At the PBEsol level, a FeCoB<sub>2</sub>(010) slab (Pmc2<sub>1</sub>, orthorhombic) (slab thickness = 3.9 Å) shows a near-Fermi-level density of states (DOS, window half-width ≈ 0.2 eV) of 0.930 states/eV per atom, a spin polarization near E<sub>F</sub> of -79.76 % and a largest atomic spin magnetic moment of 2.311 μB.
At the PBE level, a TaNb<sub>5</sub>N<sub>6</sub>(10-10) slab (P-62m, hexagonal) (slab thickness = 8.9 Å) shows a near-Fermi-level density of states (DOS, window half-width ≈ 0.2 eV) of 0.574 states/eV per atom.
According to LDA, an IrPtSi<sub>2</sub>(010) slab (P2<sub>1</sub>/m, monoclinic) (slab thickness = 5.3 Å) has a near-Fermi-level density of states (DOS, window half-width ≈ 0.2 eV) of 0.431 states/eV per atom.
According to rev-vdW-DF2, TiOBr (Pmmn, orthorhombic) has a near-Fermi-level density of states (DOS, window half-width ≈ 0.2 eV) of 0.550 states/eV per atom.
According to PBE, a (110) slab of beta-brass (CuZn) (Pm-3m, cubic) (slab thickness = 6.2 Å) (remark: doubtful) has a near-Fermi-level density of states (DOS, window half-width ≈ 0.2 eV) of 0.372 states/eV per atom.
According to r2SCAN, a LaRhSi<sub>3</sub>(100) slab (I4mm, tetragonal) (slab thickness = 8.5 Å) has a near-Fermi-level density of states (DOS, window half-width ≈ 0.2 eV) of 0.422 states/eV per atom.
At the r2SCAN+rVV10 level, PtNi<sub>3</sub>Al<sub>4</sub> (P4/mmm, tetragonal) shows a near-Fermi-level density of states (DOS, window half-width ≈ 0.2 eV) of 0.398 states/eV per atom.
At the rev-vdW-DF2 level, a 2D sheet of 1T-CrTe<sub>2</sub> (P-3m1, trigonal) (layer count 2) shows a near-Fermi-level density of states (DOS, window half-width ≈ 0.2 eV) of 0.621 states/eV per atom, a spin polarization near E<sub>F</sub> of 49.24 % and a largest atomic spin magnetic moment of 2.670 μB.
According to LDA (VWN), CsCl-type LiAg (Pm-3m, cubic) has a near-Fermi-level density of states (DOS, window half-width ≈ 0.2 eV) of 0.293 states/eV per atom.
At the optB86b-vdW level, a delta′-Ti<sub>2</sub>N(001) slab (slab thickness = 8.8 Å) shows a near-Fermi-level density of states (DOS, window half-width ≈ 0.2 eV) of 0.558 states/eV per atom.
At the r2SCAN level, a NiAuSn<sub>2</sub>(10-10) slab (P-3m1, trigonal) (slab thickness = 10.9 Å) shows a near-Fermi-level density of states (DOS, window half-width ≈ 0.2 eV) of 0.573 states/eV per atom.
At the PBE+D4 level, a LaCu<sub>2</sub>In(110) slab (Fm-3m, cubic) (slab thickness = 9.6 Å) shows a near-Fermi-level density of states (DOS, window half-width ≈ 0.2 eV) of 0.707 states/eV per atom.
At the LDA level, a RuPd<sub>2</sub>NiGe<sub>2</sub>(001) slab (P-4m2, tetragonal) (slab thickness = 19.2 Å) shows a near-Fermi-level density of states (DOS, window half-width ≈ 0.2 eV) of 0.850 states/eV per atom.
According to LDA, HfVS<sub>4</sub> (P2/m, monoclinic) has a near-Fermi-level density of states (DOS, window half-width ≈ 0.2 eV) of 0.556 states/eV per atom, a spin polarization near E<sub>F</sub> of 59.72 % and a largest atomic spin magnetic moment of 0.840 μB.
According to r2SCAN, a HfLiGa(11-20) slab (P-6m2, hexagonal) (slab thickness = 11.0 Å) has a near-Fermi-level density of states (DOS, window half-width ≈ 0.2 eV) of 0.905 states/eV per atom.
At the PBE level, a Co<sub>3</sub>NiCu(010) slab (Imm2, orthorhombic) (slab thickness = 3.5 Å) shows a near-Fermi-level density of states (DOS, window half-width ≈ 0.2 eV) of 1.340 states/eV per atom, a spin polarization near E<sub>F</sub> of -75.78 % and a largest atomic spin magnetic moment of 1.841 μB.
At the WC level, the (111) surface of Au (Im-3m) (3.7 Å film) shows a near-Fermi-level density of states (DOS, window half-width ≈ 0.2 eV) of 0.410 states/eV per atom.
At the LDA (VWN) level, VTaTe4 (P2/m) shows a near-Fermi-level density of states (DOS, window half-width ≈ 0.2 eV) of 0.673 states/eV per atom, a spin polarization near E<sub>F</sub> of 5.95 % and a largest atomic spin magnetic moment of 0.899 μB.
According to PBE, a TaGeSi(010) slab (Fdd2, orthorhombic) (slab thickness = 10.9 Å) has a near-Fermi-level density of states (DOS, window half-width ≈ 0.2 eV) of 0.613 states/eV per atom.
According to LDA, a 2D sheet of SrHfTe<sub>6</sub> (Amm2, orthorhombic) (1L nanosheet) has a near-Fermi-level density of states (DOS, window half-width ≈ 0.2 eV) of 0.390 states/eV per atom.
At the vdW-DF2 level, a MnSb(10-10) slab (P6<sub>3</sub>/mmc, hexagonal) (slab thickness = 13.8 Å) shows a near-Fermi-level density of states (DOS, window half-width ≈ 0.2 eV) of 0.644 states/eV per atom, a spin polarization near E<sub>F</sub> of -3.74 % and a largest atomic spin magnetic moment of 3.434 μB.
At the LDA level, a TiMoSi<sub>4</sub>(110) slab (F222, orthorhombic) (slab thickness = 8.1 Å) shows a near-Fermi-level density of states (DOS, window half-width ≈ 0.2 eV) of 0.503 states/eV per atom.
According to optB88-vdW, the (11-20) surface of NbS (P-6m2) (8.2 Å film) has a near-Fermi-level density of states (DOS, window half-width ≈ 0.2 eV) of 0.896 states/eV per atom.
At the PBE level, a HfNbC<sub>2</sub>(10-10) slab (R-3m, rhombohedral) (slab thickness = 5.5 Å) shows a near-Fermi-level density of states (DOS, window half-width ≈ 0.2 eV) of 0.566 states/eV per atom.
According to rev-vdW-DF2, a cubic PdSe<sub>2</sub>(001) slab (slab thickness = 6.3 Å) has a near-Fermi-level density of states (DOS, window half-width ≈ 0.2 eV) of 0.248 states/eV per atom.
According to BLYP, a Rh<sub>3</sub>Al(0001) slab (P6<sub>3</sub>/mmc, hexagonal) (slab thickness = 4.3 Å) (remark: doubtful) has a near-Fermi-level density of states (DOS, window half-width ≈ 0.2 eV) of 1.557 states/eV per atom.
At the LDA level, C40 VSi<sub>2</sub> (P6<sub>2</sub>22, hexagonal) shows a near-Fermi-level density of states (DOS, window half-width ≈ 0.2 eV) of 0.587 states/eV per atom.
At the PBEsol level, an AgY(110) slab (Pm-3m, cubic) (slab thickness = 15.2 Å) shows a near-Fermi-level density of states (DOS, window half-width ≈ 0.2 eV) of 0.815 states/eV per atom.
According to LDA (VWN), a (110) film of Al (about 10 Å thick, with Cu for the outermost Al) has a near-Fermi-level density of states (DOS, window half-width ≈ 0.2 eV) of 0.331 states/eV per atom.
According to PBEsol, a body-centered tetragonal In(001) slab (slab thickness = 11.2 Å) (remark: doubtful) has a near-Fermi-level density of states (DOS, window half-width ≈ 0.2 eV) of 0.495 states/eV per atom.
At the LDA level, the (101) surface of RuCuAl4 (P4/mmm) (10.0 Å film) (remark: doubtful) shows a near-Fermi-level density of states (DOS, window half-width ≈ 0.2 eV) of 0.481 states/eV per atom.
At the r2SCAN level, HfWO4 (Cmmm) shows a near-Fermi-level density of states (DOS, window half-width ≈ 0.2 eV) of 0.744 states/eV per atom.